According to RPBE, ordered Pd-for-Mo substitution (1 per 16 Mo sites) in molybdenum (Im-3m) (charge-neutral Mo15Pd cell with Pm-3m symmetry) has an average lattice constant a (per host unit cell) of 3.176 Å.
At the HSE06-D3(BJ)//r2SCAN+rVV10 with a ωB97M-V cluster correction level, the etch step (*Ge)SiBr3 + H2O(g) → *GeH + SiBr3(OH)(g) (H2O breaking the last Si-Ge back bond) on H-covered Ge(111) with one adatom bound to each topmost Ge (1.25 nm² slab model) (remark: not checked against measurements) shows a binding energy of the reactant to the surface (negative if bound) of -0.19 eV, a reaction energy from separated reactants to separated products of -0.20 eV, an energy of the adsorbed products relative to the separated reactants of -0.64 eV and a desorption energy of the gas-phase product of 0.44 eV.
At the BEEF-vdW on rev-vdW-DF2 geometries level, an ordered monolayer of the phosphonic acid C10H6F17O3P (R-PO(OH)2 → RPO3H* + H*, R = 1H,1H,2H,2H-perfluorodecyl, H* on a surface anion) on bare monoclinic ZrO2(001) (1.86 molecules per nm², 1 per cell) (remark: not checked against measurements; the surface may rebuild to a lower form; protons moved, so the layer isn't quite the equation's product; includes a rearrangement of the surface; the reference surface relaxed to a lower form) shows a ΔE_rxn per molecule (vs uncoated surface + gas, negative if favourable) of -3.91 eV.
According to RPBE//rev-vdW-DF2, CO* on Al/Co-terminated CoAl(110) precovered with 6.6 Al(CH3)/nm² (lateral cell area: 0.91 nm²) (remark: the same calculation in rev-vdW-DF2 missed its lab check on clean surfaces) has an adsorption energy E_ads (negative = bound) of -0.99 eV and a change in adsorption energy relative to the clean surface (positive = weaker binding) of 0.91 eV.
At the HSE level, B on Si's site next to Mg on Si's site in β-Si3N4 (P63/m) (in its lowest form at each charge) (remark: the pair may not be bound; not checked against measurements) shows a lowest principal value of the elastic dipole tensor for q = -3, EF = E_VBM (positive = expansive) of 1.3 eV, a median eigenvalue of Pij for q = -3 and EF = Ev (positive = lattice expansion) of 8.5 eV and a largest elastic dipole eigenvalue at charge -3, Fermi energy at the valence-band maximum (positive if the lattice expands) of 9.5 eV.
At the HSE06 on r2SCAN geometries level, diamond (Fd-3m) with 1.56% of the C atoms replaced by Sn (2.8×10²¹ cm⁻³) (periodic neutral impurities, r2SCAN lattice of the undoped host, spin-orbit coupling neglected) (remark: not checked against measurements) shows a ΔEC on doping, lowest sublevel of the split edge of -0.112 eV, a spectral weight carried by the lowest level arising from the conduction-band-edge splitting of 45 %, a ΔE of the second-lowest split CBM level (doped minus undoped) of 0.028 eV and a CB-edge spectral weight in the 2nd-lowest split level of 47 %.
At the PBE0-D3(BJ)//ωB97X-D3(BJ) level, gaseous Cu(NH2)2I (remark: spin-contaminated) shows an ET − ES of 13.8 kJ/mol.
According to rev-vdW-DF2, NiCl adsorbed on Ni-terminated δ-Ni2Si(100) (axes b < a < c) precovered with 11.5 H per nm² (lateral cell area: 1.05 nm²) (remark: this method missed its lab check on clean surfaces) has an energy of formation from Ni(s), HCl(g) and H2(g) of -1.10 eV and a change in adsorption energy relative to the clean surface (positive = weaker binding) of 0.25 eV.
At the r2SCAN+rVV10 level, a regular Hf-O bond near the interface of amorphous HfO2 on amorphous SiO2 (2.1 Å into the amorphous HfO2 from interface 1, total charge 0, reaction: among the atoms of Hf-O + NH3, a step that breaks Hf-O, Hf-O, Hf-O, Hf-O, Hf-O, Hf-O, Hf-O and N-H and forms Hf-O, Hf-N, Hf-O and O-H) (remark: one path at one site in one model; a more direct path may be much lower; an end point may not be fully relaxed; the climb out of an intermediate well exceeds this barrier; more than one step, with one saddle converged; not checked against measurements) shows a reverse barrier of 0.06 eV.
At the rev-vdW-DF2 + harmonic transition-state theory level, hydrogen in-diffusion at the Mo/Si-terminated tetragonal MoSi2(110) surface (H areal density 1.9 nm⁻², initial state: most stable subsurface site ≤ 2.15 Å deep, final state: most stable site 2.15–4.3 Å deep, no tunneling) (remark: not checked against measurements) shows a log₁₀(k/s⁻¹) at 200 °C of 6.7, a log₁₀(k/s⁻¹) at 300 °C of 7.8 and a log₁₀(k/s⁻¹) at 400 °C of 8.6.
At the r²SCAN level, B in an interstitial position in cubic diamond (carbon) (total magnetization (μB): 0 for q = -1, 1 for q = -2, metastable minimum for q = -1) (remark: the same atoms are lower as another defect; one charge would lose its carrier to a band; such values missed their lab check) shows an emission FWHM at 0 K for hole capture in charge state -2 of 0.27 eV.
At the r2SCAN+rVV10//rev-vdW-DF2 level, RhH(CO)4 adsorbed on Rh(111) precovered with 7.9 CO per nm² (1.01 nm² cell) (remark: the same calculation in rev-vdW-DF2 missed its lab check on clean surfaces; a bond is so stretched that an adsorbate may be little more than its pieces; a ligand is bound by another atom than usual; a pose with a barely broken bond is lower; an adsorbed state may be short-lived; the slab's lower magnetic state isn't used) shows an adsorption energy E_ads (negative = bound) of -3.31 eV.
At the HSEsol level, a complex of an Al atom occupying a Si lattice site and a F atom occupying an O lattice site in zircon (ZrSiO4) (lowest-energy configuration for each charge state) (remark: the supercell may bias an open shell's anisotropy; not checked against measurements) shows a gradient of formation energy against tensile biaxial strain, (001) plane, charge -1, p-type limit (EF at VBM) of -128 meV/%, a dE_f/dε for uniaxial stress ∥ [100] (ε > 0 in tension, q = -1, EF = E_VBM, min. over orientations) of -79 meV/% and an upper limit over orientations of the formation energy vs. tensile strain slope, uniaxial stress along [100], charge -1, Fermi energy at the valence band edge of -43 meV/%.
At the rev-vdW-DF2 level, the reaction AlClI3* → AlI3* + Cl* on Al/Cu-terminated θ-CuAl2(101) (remark: this method puts whole depositions too far uphill) shows a reaction energy at infinite separation of the adsorbed species of -0.63 eV.
According to r²SCAN, a complex of a Sn atom occupying a Hf lattice site and H in an interstitial position in monoclinic hafnium dioxide (total magnetization (μB): 0 for q = -1, 1 for q = -2, metastable minimum for q = -2) (remark: one charge is never the lowest (negative U); the pair isn't bound at some charges) has a mass-weighted atomic displacement between the relaxed -1 and -2 charge states of 1.96 amu^½ Å and a largest atomic displacement between the -1 and -2 charge states of 0.19 Å.
According to ωB97M-V/SMD//B3LYP-D4, the oxidation of the Ge–Si bond in the SiGe cluster model Ge(SiH3)(OH)F-SiH3 by H2O2 in aqueous solution (3 additional explicit water molecules, 1 M etchant, stepwise oxidation) (remark: this method missed its lab check; in ωB97M-V/SMD it lies below a neighboring minimum, so is no barrier from that side) has a relative Gibbs energy of TS2 at 25 °C (Ge-Si cleavage and 2 H transfers, separated reactants set to zero) of 62.0 kJ/mol.
According to DD-RSH-CAM, an Y atom occupying a Li lattice site in ferroelectric lithium metaniobate has an E_CBM - E(2+/+) of 1.04 eV.
According to r²SCAN, an O atom (bonded to 2 In and 1 Ga; 3.68 Å from the defect) at interstitial H (charge +1; as a hydroxyl; nearest metals Zn at 2.4 Å, In at 2.6 Å, In at 2.7 Å, Zn at 2.9 Å and Zn at 3.0 Å) in amorphous In-Ga-Zn-O (In:Ga:Zn = 1:1:2) (remark: not checked against measurements; a learned potential made the glass; without the cell's charged background, about 0.2 eV higher per unit of positive charge; with the core hole its sign may differ) has a ΔEB(O 1s, initial state) with respect to the pristine-film O average of 0.26 eV and an O 1s BE shift (initial state only, same atom, defective minus pristine) of 0.26 eV.
According to DD-RSH-CAM, a Pd atom occupying a Pb lattice site in B1 lead sulphide (remark: a further charge may be stable; this method missed its lab check) has a highest thermodynamically stable charge state of 0.00 e and a minimum stable charge q_min of -2 e.
At the PBEsol with a finer k-mesh on r2SCAN+rVV10 geometries level, a shorted capacitor of polar (Pca21) ZrO2 (111) between Ru(0001) electrodes (6 cation planes thick, hcp Ru strained to fit the film, abrupt single-domain model, polarization counted from cubic fluorite, with 1/2 F added for each outermost cation at its top interface, polarized toward the top interface) (remark: the same calculation in HSE06 missed its lab check; rough, as the potential in the film isn't linear; the film became distorted at an interface) shows an n-type SBH (polarization away from the interface) of 1.49 eV, an n-type Schottky barrier with polarisation pointing towards the interface of 1.67 eV, a hole Schottky barrier height with polarization pointing away from the interface of 2.41 eV and a depth of the valence-band maximum below the electrode Fermi level (P toward the interface) of 2.23 eV.
At the GGA-PBEsol level, Y,V-codoped polar orthorhombic Hf0.5Zr0.5O2 (Pca2₁) with 9.38% Y and 9.38% V on the cation sites (mechanically free, single Hf13Zr13Y3V3O64 SQS, monodomain, long axis as 1, polarization as 3, sign of P taken from the fluorite reference) (remark: not checked against measurements; the polar phase is strongly distorted) shows a piezoelectric stress constant e31 of -3.55 C/m², a piezoelectric stress constant e32 of -2.87 C/m², a piezoelectric stress constant e15 of -0.98 C/m² and a piezoelectric stress constant e24 of 0.82 C/m².
At the PBE0-D3(BJ) on r2SCAN+rVV10 geometries level, the reaction Ge-Ge + H2O → Ge-OH + H-Ge of one molecule with one Ge-Ge bond in amorphous GeSe network (3 typical bonds, averaged) (remark: the same calculation in r2SCAN+rVV10 missed its lab check on reaction energies; a learned potential made the glass; many such bonds gave no path; at some sites the attacked bond doesn't fully break; at some sites it includes a lasting rearrangement of the glass) shows a reaction energy relative to the gas-phase molecule and the pristine glass (negative = exothermic) of 0.93 eV.
According to HSE, a complex of a B atom occupying a C lattice site and a vanadium atom occupying a Si lattice site in 4H-carborundum (lowest-energy configuration for each charge state) (remark: not checked against measurements) has a lowest principal value of the force dipole tensor at defect charge q = 0 (positive when it dilates the crystal) of 2.1 eV, a middle principal value of the elastic dipole tensor Pij at q = 0 (positive = expands the crystal) of 12.0 eV and a largest eigenvalue of the defect force-dipole tensor at charge 0 (positive when the defect expands the lattice) of 12.0 eV.
At the GGA-PBEsol level, the band of the Si-O stretch of OH bonded to Hf and Si (one mode per cell) at the reacting site after the step O-HfBr3* + H2O → O-HfBr2(OH)* + HBr (earlier: HfBr4 binds at O-H and loses Br as HBr) on low-cristobalite SiO2(101) (single-silanol coverage: 4.9 nm⁻²) (A_cell = 1.6 nm²) (remark: not checked against measurements; the product may have lower forms; rough, from few k-points) shows an in-plane infrared intensity Ix + Iy per cell of 290 km/mol.
According to HSE, a Cr atom occupying a Ti lattice site in anatase (titanium(IV) oxide) (charge -1, spin 3/2, about D2d symmetry, nucleus: Ti with 6 O at 1.90 to 2.01 Å, 3.01 Å from the atom with the most spin, mean of 4 alike) (remark: hardly checked against measurements for such a metal) has a smallest-magnitude principal value of the ⁴⁷Ti hyperfine tensor of -0.77 MHz, a ⁴⁷Ti principal hyperfine coupling constant (intermediate in magnitude) of -1.00 MHz, a principal value of A(⁴⁷Ti) with the largest magnitude of -1.43 MHz and a core-polarization contribution to the ⁴⁷Ti isotropic hyperfine coupling of 0.14 MHz.
According to DLPNO-CCSD(T)/CBS//B3LYP-D4 plus ωB97M-V/SMD solvation, the aqueous reaction NH2OH + SiH(OH)3 → Si(OH)3(ONH2) + H2 (undissociated molecules at 1 mol/L in pure water, no explicit solvent) (remark: checked against only a few measurements) has a reaction free energy at 25 °C of -74.8 kJ/mol.
According to r2SCAN+rVV10//rev-vdW-DF2, the dissociation of adsorbed SiBr into adsorbed Br and adsorbed Si on the Si-terminated Mo5Si3(110) surface (remark: not checked against measurements) has a reaction energy at infinite separation of the adsorbed species of -0.26 eV.
At the r2SCAN with HSE06 band edges level, a Ce atom occupying a Ga lattice site in Ga3AlP4 (P-43m) (ordered phase of the alloy) (remark: not checked against measurements) shows a zero-phonon energy for electron capture at a centre of charge +1 of 1.84 eV, a dFC (electron capture, initial charge state +1) of 0.23 eV, a mean phonon energy ħω for electron capture at q = +1 of 28 meV, a classical NMP barrier (e⁻ capture, initial charge state +1) of 2.75 eV and an emission linewidth at 300 K for electron capture by the +1 charge state of 0.27 eV.
According to GGA-PBEsol, Al diffusion along the coincidence interface of Ru(0001) with Si-terminated 3C-SiC(111) (4:3 coincidence cell, rotation angle 30°, SiC strained by 1.4% and 1.4%) (remark: the same calculation in r2SCAN missed its lab check; an idealized interface) has an Al–V pair migration energy along [2-1-10] (Ru sites) of 1.83 eV and an Al–V pair migration energy along [01-10] (Ru sites) of 1.83 eV.
At the HSE06 ΔSCF on r2SCAN+rVV10 geometries level, a surface Zn atom (bonded to 3 O; 1.4 Å below the adsorbate-free surface's top heavy atom) beside intact adsorbed SiH4 on hydroxylated wz-ZnO(0001) (5.6 μ-OH nm⁻²) (coverage = 0.92/nm2) (remark: its lab check passed, but had no case like this; the slab has an unscreened polarization field; the slab's own field lowers the top's lines by roughly 0.2 eV against the substrate's; at best metastable, as a reacted form is lower; a bond of the surface opens) shows a Zn 2p3/2 relative binding energy (substrate line set to zero) of 0.55 eV.
According to r2SCAN+rVV10, an isolated Pb adatom on the bare GaN(10-10) surface (remark: this method missed its lab check on metal adatoms) has an adatom binding energy relative to the free atom (negative = bound) of -2.599 eV.
At the RPBE level, titanium monoaluminide (P4/mmm) (L1_0 structure, (001) plane stretched equally in both in-plane directions, free to relax along its normal) (remark: past the first instability in r2SCAN) shows an average biaxial true stress at 8% equibiaxial strain of 8.36 GPa, an average biaxial true stress at 9% equibiaxial strain of 8.47 GPa, an average biaxial true stress at 9.5% equibiaxial strain of 8.31 GPa and an average biaxial true stress at 10% equibiaxial strain of 7.92 GPa.